Calculated properties

hydroxylated hexagonal La2O3(0001), with 10.0 OH per nm², C atom (in C3H8AlO2; bonded to H, O and 2 C) of the adsorbed product of the step O-AlMe(OiPr)* + H2O → O-Al(OH)(OiPr)* + CH4 (earlier: AlMe2(OiPr) monomer binds at O-H and loses Me as CH4), coverage 0.83 per nm² by HSE06 ΔSCF on r²SCAN+rVV10 geometries (remark: its lab check passed, but had no case like this; one of several forms of this termination; the surface is metastable, as it has a lower form; the product may have lower forms; a little less sure, as it converged slowly) => C 1s binding energy (referenced to the vacuum level of the adsorbate-free surface, calibrated to one measured line) 290.53 eV
rutile stannic oxide (space group P42/mnm, No. 136), Al–Al defect pair (Al(Sn)–Al(Sn)), charge -1, spin 1/2, about Cs symmetry, nucleus: Sn with 6 O at 2.06 to 2.09 Å, 4.67 Å from the atom with the most spin by r²SCAN on HSE06 geometries (remark: the isotropic part lacks core polarization) => isotropic ¹¹⁹Sn hyperfine coupling constant A_iso 26.5 MHz, ¹¹⁹Sn dipolar hyperfine coupling T (A∥ = a_iso + 2T) 0.57 MHz
bare AlN(10-10), etch step *AlCl2 + Cl2(g) → *AlCl2-Cl + Cl (on 1 Al and 1 N), where Cl is shared with Al (Cl2 splitting its Cl-Cl bond; once the site has reacted with 2 Cl2), 0.93 nm² cell by r²SCAN+rVV10 (remark: the saddle covers only a later part of the step) => transition-state Bader charge of the reacting Al atom 2.49 e, transition-state Bader charge of the reacting N atom -1.61 e
SiH3(NMe2) adsorbed on bare monoclinic ZrO2(001), non-dissociative adsorption, θ = 0.93 nm⁻² by ωB97M-V//r²SCAN+rVV10 (remark: not checked against measurements; the surface is metastable, as it has a lower form; at best metastable, as a reacted form is lower in r2SCAN+rVV10) => E_ad (negative values indicate attraction to the surface) -2.18 eV
Si(111) with every top Si atom bearing a single F, etch step (*Si)3SiF + Br(g) → (*Si)2SiBrF + *Si• (Br• breaking the Si-Si back bond), 1.15 nm² supercell by r²SCAN+rVV10 (remark: its electronic state is in doubt; without the halogen atom's spin-orbit coupling) => zero-point energy correction to the reaction energy, from separated reactants to product 0.01 eV
(2×1)-reconstructed Si0.5Ge0.5(100) surface with each dimer atom terminated by one chlorine atom, etch step (*Si)SiCl3 → *SiCl + SiCl2(g) (SiCl2 leaving; once the site has reacted with 2 HCl), at the Si initially bonded to Cl at 2.04, 2.04 and 2.04 Å and to Si at 2.38 Å, breaking its 2.04 Å and 2.38 Å bonds, 1.22 nm² cell by HSE06-D3(BJ)//r²SCAN+rVV10 with a ωB97M-V cluster correction (remark: r2SCAN+rVV10 missed its lab check on barriers; includes the strain of a crowded layer; one random arrangement of the alloy) => activation energy 1.72 eV
reaction Si2H6* → 2 SiH3* on Co/Si-terminated CoSi(100) precovered with 1.9 (Cp) per nm², supercell area of 1.56 nm² by rev-vdW-DF2 (remark: this method missed its lab check on clean surfaces' barriers; the clean surface's value is doubtful; the clean surface's cell may differ in width) => change in apparent activation energy relative to the clean surface, both measured from the gas phase -0.01 eV
rock-salt magnesia, Mn on the Mg site (Mn(Mg)), charge +1, spin 2, about D4h symmetry, nucleus: Mg with 6 O at 2.07 to 2.12 Å, 2.99 Å from the atom with the most spin, mean of 4 alike by r²SCAN on HSE06 geometries => ²⁵Mg nuclear quadrupole coupling constant 1.12 MHz, Voronoi spin population of the atom 0.002 electrons
gaseous As(NEt2)2(OH), name: bis(diethylamino)(hydroxy)arsine by ωB97M-V//ωB97X-D3(BJ) => ΔE for cation relaxation from the neutral equilibrium structure -0.48 eV
reaction Mo(N(CH3)2)4* + H* → Mo(N(CH3)2)3* + HN(CH3)2* on Mo/Si-terminated tetragonal MoSi2(110) by optB88-vdW//rev-vdW-DF2 (remark: the same calculation in rev-vdW-DF2 missed its lab check; the saddle is only one stage's, and another may be higher; DFT didn't follow the whole path) => activation energy E_a (reference: reactants adsorbed separately) 1.36 eV
boron out-diffusion at the Si-terminated C49-TiSi2(021) surface, axes a < c < b, 1.2 B atoms/nm², from its most stable site 2.37 to 4.73 Å deep to that up to 2.37 Å deep by BEEF-vdW on rescaled rev-vdW-DF2 geometries (remark: not checked against measurements; the real surface would probably be partly covered by its own adatoms; a host atom moved far off its site; the saddle leads to a state with a displaced host atom) => E_a (overall, without ZPE) 1.20 eV
interstitial H near the interface of SiO2 with Al0.25Ga0.75N of either polarity, 1.5 Å into a-SiO2 from interface 1, where SiO2 meets the metal-polar (0001) face of Al0.25Ga0.75N, +1 charge: 1 O neighbour(s), -1 charge: 1 Ga neighbour(s) by HISS (remark: one site in one model; a metastable level in HSE06; the H stays a proton, with its electrons on the stack's own atoms; the same calculation in HSE06 missed its lab check) => ε(+1/0) − E_VBM, Al0.25Ga0.75N 3.87 eV, ε(0/-1) − E_VBM, Al0.25Ga0.75N 2.06 eV